Q: What does PBE0-D3(BJ)//ωB97X-D3(BJ) give for gaseous OsBr (name: osmium monobromide) (remark: not checked against measurements; includes a large, rough spin-orbit shift)?
A: The vertical ionization energy is 8.32 eV, the AIE is 8.32 eV, the electron affinity at the fixed neutral geometry is 1.61 eV and the adiabatic electron affinity (AEA) is 1.80 eV.

Q: What does rev-vdW-DF2 give for free-standing 1T-HfSe2 monolayer with Mo at the Hf site?
A: The equilibrium charge state at midgap is -1 e.

Q: What does HSE give for the Ge_{Hf} defect in hafnon (HfSiO4) (charge -1, spin 1/2, about C2v symmetry, nucleus: O with 1 Si at 1.60 Å and 1 Hf at 2.01 Å, 2.64 Å from the atom with the most spin, mean of 2 alike) (remark: this charge is never the stable one)?
A: The isotropic hyperfine interaction with the oxygen-17 nucleus is -10.1 MHz, the b(¹⁷O) in A∥ = a + 2b is -4.21 MHz, the ¹⁷O nuclear quadrupole coupling e²Qq/h is -3.46 MHz, the electric field gradient asymmetry parameter is 0.02, the local spin population from Voronoi analysis is 0.029 electrons and the spin-up minus spin-down s occupation in the atom's PAW sphere is 0.001 electrons.

Task: estimate the ωB97M-V//ωB97X-D3(BJ) result for dissociative electron capture by gaseous HfF4(C2H4) to give HfF3(C2H4)⁻ and atomic fluorine (remark: not checked against measurements).
Answer: 0 K thermochemical threshold energy 4.22 eV

Q: What does r²SCAN give for C [Fd-3m] (under a constant hydrostatic pressure of 8 GPa, in tension along [100], other stresses relaxed, stress and strain counted from the hydrostatic state)?
A: The dilatation at 1% applied strain in tension is 0.8 %, the dilatation at 2.5% applied strain in tension is 2.0 %, the dilatation at 5% applied strain in tension is 4.1 %, the dilatation at 7.5% applied strain in tension is 6.4 %, the dilatation at 10% applied strain in tension is 8.6 % and the dilatation at 12.5% applied strain in tension is 11.1 %.

Q: What does r²SCAN give for the fcc Cu(111) / fcc Rh(111) junction (listed from the bottom up, coherent, strained by up to 3.1%, close-packed rows parallel) (remark: this method missed its lab check; an idealized interface; it has moments that may be an artifact)?
A: The Wad of the Cu/Rh interface with Cu below is 3.68 J/m^2.

Task: estimate the HSE result for O-deficient orthorhombic Pca2_1 HfO2 with uncompensated vacancies on 4.69% of the O sites (stress-free, Hf32O61 cell) (remark: not checked against measurements).
Answer: lattice constant a 5.243 Å, unit-cell parameter b 5.030 Å and cell length c 5.036 Å

Q: What does PBEsol on rescaled r2SCAN geometries (VASP) give for Ge substituting for As at the (110) antiphase boundary in GaAs [F-43m] (after sliding sideways from the ideal structure, charge -1, relative to its site in the bulk) (remark: not checked against measurements)?
A: The site energy ΔE with a coordination shell of 1 As and 3 Ga, 1.1 Å from the central plane of the planar defect is -0.308 eV and the E_seg (3.0 Å from the fault midplane, coordinated by 4 Ga) is 0.044 eV.

Task: estimate the transition-state theory on ωB97M-V//r2SCAN+rVV10 result for the reaction N-H* + Ta(NMe2)5 → N-Ta(NMe2)4* + HNMe2 (Ta(NMe2)5 = pentakis(dimethylamido)tantalum) on a-Si3N4 with 4.3 NH2/nm² and 4.3 NH/nm² (1.16 nm² cell, gas at 10 Pa) (remark: not checked against measurements; its edge-sharing tetrahedra may be unusually reactive; one patch of a glass that a learned potential made; the slab has a lower form).
Answer: 250 °C desorption rate constant of the gaseous product, as log10(k/s⁻¹) 12.7

Task: estimate the GGA-PBEsol result for GB diffusion of Fe in the Σ5 (210)[001] symmetric tilt GB of fcc Cu (remark: the same calculation in r2SCAN missed its lab check; may depend on the cell's width).
Answer: migration barrier of the Fe_Cu–V_Cu complex in the [001] direction 0.42 eV, migration barrier of the Fe_Cu–V_Cu complex in the [1-20] direction 0.43 eV and Fe interstitial(cy) migration barrier along [1-20] 1.00 eV

Task: estimate the r2SCAN+rVV10 result for a 3-layer stack of BN in Ab Bc Ca stacking (sites lettered from the bottom, anions in capitals).
Answer: unit-cell parameter frozen at the single-layer value 2.498 Å, electrostatic potential jump from the vacuum below to the vacuum above 237.7 mV and P_2D (out of plane, positive upward) 2.105 pC/m

Q: What does ωB97X-D3(BJ) give for the transition state of the gas-phase insertion Pt(MeCp)(CH3)3 + SiCl2 → Pt(SiCl2CH3)(MeCp)(CH3)2 (singlet path)?
A: The d(Pt–C) of the breaking bond is 2.80 Å, the Mayer bond order of the breaking Pt–C bond is 0.15, the length of the forming Pt–Si bond is 3.24 Å, the forming-bond Pt-Si Mayer BO is 0.16, the length of the forming Si–C bond is 1.92 Å and the forming-bond Si-C Mayer BO is 0.99.

Q: What does r2SCAN+rVV10 give for MoO2Cl2 adsorbed on a full inhibitor layer of acetic acid (bound by AcOH → C2H3O2* + ½ H2; 5.6 per nm²) on clean TiN(100) surface (1.78 nm² cell) (remark: the adsorbed precursor is ionized, so this holds only at about one per cell)?
A: The minimum O(molecule)–H(inhibitor) distance is 2.37 Å, the elevation of the precursor's Mo above the highest non-hydrogen atom of the undisturbed layer is 2.3 Å and the total Bader charge of the adsorbed molecule is -0.53 e.

Task: estimate the harmonic transition-state theory on RPBE//rev-vdW-DF2 result for the surface reaction MoNCl4(ads) + H(ads) → MoNCl3(ads) + HCl(ads) on Mo/N-terminated β-Mo2N(001) (remark: the saddle is only one stage's, and another may be higher; DFT didn't follow the whole path; the saddle is mainly another motion than the bond's breaking).
Answer: log10(kf/s⁻¹) at 200 °C, per site at unit coverages -18.8, log10(kf/s⁻¹) at 300 °C, per site at unit coverages -13.1, log10(kf/s⁻¹) at 400 °C, per site at unit coverages -9.2 and base-10 logarithm of the per-site reverse rate constant in s⁻¹ at 300 °C and unit coverages -5.6

Task: estimate the LAK on r2SCAN geometries result for an In atom (bonded to 5 O; 3.44 Å from the defect) at interstitial H (charge -1; as H on metal; nearest metals Zn at 1.6 Å, Ga at 1.8 Å, Ga at 2.7 Å, In at 3.1 Å and Ga at 3.3 Å) in amorphous InGaZnO4 (remark: such values missed their lab check, which had only other elements; a learned potential made the glass; usually not the lowest form at this charge).
Answer: C_Q(¹¹⁵In) 175 MHz

Q: What does r2SCAN with semicore states give for an O atom (bonded to 1 In and 3 Zn at 1.90 to 2.17 Å) in amorphous In-Zn oxide (In:Zn = 1:3) (defect-free, quenched sample 4) (remark: such values missed their lab check; a learned potential made the glass)?
A: The oxygen-17 quadrupolar coupling C_Q is -1.40 MHz.